- substitutional Al on the Zr site with a paired O vacancy at the 180° domain boundary on the (100) plane in polar Pca2₁ ZrO2, with the tetragonal pattern kept and the polar layers in register, charge +1, defect at (0, 0, 0) and (0.25, -0.25, 0.25) of the non-polar parent's cell, 3-fold O site, one defect per 51 Å² of wall, wall moving with oxygen staying in its cation tetrahedron: r²SCAN on r²SCAN+rVV10 geometries (remark: not checked against measurements; the defect partly reverses its neighbours; the wall slides freely from some places; the fixed cell favours places midway through a step; depends on the cell's width; only estimated from the clean wall's barrier; uncorrected for its images' field, which can attract the wall) highest overall climb for the wall to pass the defect (easier direction) 0.353 eV, highest overall climb for the wall to pass the defect (harder direction) 0.548 eV